DFT results

optB88-vdW//rev-vdW-DF2 predicts that N/Ti-terminated TiN(100) with adsorbed CH2C (remark: the same calculation in rev-vdW-DF2 missed its lab check) has a formation energy relative to CH4(g) and H2(g) of 3.23 eV.
DD-PBE0 gives O interstitial in amorphous Ga-Zn-O (Ga:Zn = 5:1) (at a site where it rests at charge 0 as a peroxide ion, with O bonded to Ga at 2.00 Å, Zn at 2.32 Å, and O bonded to Ga at 1.89 Å, Ga at 1.93 Å, Fermi level at the conduction band minimum, against ½O2) (remark: a learned potential made the glass; not checked against measurements, and a related check on crystals missed; one site in one model) a ΔEf (charge 0) of 1.11 eV and a ΔEf (charge -2) of -3.48 eV.
r2SCAN gives a Si vacancy near the SiO2/Si0.75Ge0.25(001) interface (Si0.75Ge0.25 strained to Si) (2.0 Å into the Si0.75Ge0.25 from interface 2, at a site bonded to 4 Si, Fermi level at the VBM of Si0.75Ge0.25, against Si) (remark: one site in one model; includes a wider rearrangement of the stack; not converged with the cell's size; not checked against measurements) a ΔEf, charge state +2 of 3.89 eV.
HSE06 (relaxed in HSE06) gives an interstitial O2 molecule in amorphous In-Ga-Zn oxide (In:Ga:Zn = 3:1:2) (mean over sites beside voids, Fermi level at the conduction band minimum, against O2 gas) (remark: a learned potential made the glass; not checked against measurements, and a related check on crystals missed; without dispersion) a ΔEf (charge 0) of 1.28 eV, a ΔEf (charge -1) of 0.64 eV and a ΔEf (charge -2) of 0.29 eV.
DD-PBE0 predicts that O interstitial in amorphous Ga-Zn-O (Ga:Zn = 1:1) (at a site where it rests at charge 0 as a peroxide ion, with O bonded to Zn at 2.02 Å, Ga at 2.04 Å, Zn at 2.25 Å, and O bonded to Zn at 1.99 Å, Zn at 2.02 Å, Fermi level at the conduction band minimum, against ½O2) (remark: a learned potential made the glass; not checked against measurements, and a related check on crystals missed; a single hole may be bound too weakly; one site in one model) has a ΔEf (charge -1) of -0.60 eV.
DD-PBE0 predicts that substitutional hydrogen on an oxygen site, H_O, in amorphous indium gallium zinc oxide (In:Ga:Zn = 10:1:1) (mean over sites, Fermi level at the conduction band minimum, against ½O2 and ½H2) (remark: a learned potential made the glass; not checked against measurements) has a ΔEf (charge +1) of 3.00 eV.
rev-vdW-DF2 predicts that Al(CH3CH(CH2)CH3)(Me-amd) adsorbed on Al/Ni-terminated NiAl(110) (Me-amd: N,N'-dimethylacetamidinate) (remark: this method missed its lab check) has a formation energy relative to Al(s), CH4(g), NH3(g) and H2(g) of 4.18 eV.
RPBE//rev-vdW-DF2 predicts that HCO adsorbed on the MeCp-precovered Ir(111) surface (1.9 MeCp/nm²) (1.61 nm² surface supercell) (remark: the same calculation in rev-vdW-DF2 missed its lab check on clean surfaces) has a formation energy E_f with respect to gaseous CH4, H2O and H2 of 1.97 eV.
r2SCAN+rVV10//rev-vdW-DF2 predicts that SiIN(CH3)2 adsorbed on Si-terminated C54-TiSi2(111) (remark: the same calculation in rev-vdW-DF2 missed its lab check) has an E_f vs. CH4(g), NH3(g), SiH4(g), HI(g) and H2(g) of -0.01 eV.
r2SCAN+rVV10//rev-vdW-DF2 gives Al/Co-terminated CoAl(110) with adsorbed CH3CH(CH)NC(CH3)NCH(CH3)CH3 (remark: the same calculation in rev-vdW-DF2 missed its lab check; the program warned about an electronic state; the slab's lower magnetic state isn't used) a formation energy E_f with respect to gaseous CH4, NH3 and H2 of 6.40 eV.
HISS predicts that an O vacancy holding two H in amorphous InGaZnO4 (cooled at 270 K/ps) (mean over sites, Fermi level at the conduction band minimum, against ½O2 and ½H2) (remark: a learned potential made the glass; not checked against measurements) has a ΔEf (charge +2) of 3.54 eV and a ΔEf (charge 0) of 3.84 eV.
HSE06 gives near-interface oxygen vacancy in a-HfO2/a-In3GaZn2O8 (5.0 Å deep in a-In3GaZn2O8 from interface 1, bonded to 3 Ga and 1 Zn, for EF at the valence band edge of a-In3GaZn2O8 and O2 molecules as the reservoir) (remark: one site in one model; the defect moves or rebonds away from this site; a lower structure may be missing; not checked against measurements) a ΔEf, charge state +2 of -2.37 eV.